Benchmark for SmFeSi (P4/nmm)

### Net moment
| source | value | notes |
|---|---|---|
| measured | 0.1 μB | saturation moment per atom, PbFCl type |
| PBEsol+U | 2.026 μB/atom | calculated |
| GGA-PBEsol | 1.975 μB/atom | calculated |

### Lattice constant c
| source | value | notes |
|---|---|---|
| measured | 6.82 Å | PbFCl type |
| GGA-PBEsol | 6.672 Å | calculated |

### Lattice constant a
| source | value | notes |
|---|---|---|
| measured | 4.031 Å | PbFCl type |
| GGA-PBEsol | 4.014 Å | calculated |